DFT results

[HSE06] TiHfPbSrO₆ (Pmm2, No. 25) (remark: doubtful: it includes the strain energy of another functional's geometry): energy of mixing from Pb2HfTiO6 and Sr2HfTiO6 in the P4mm structure = 2.852 meV/atom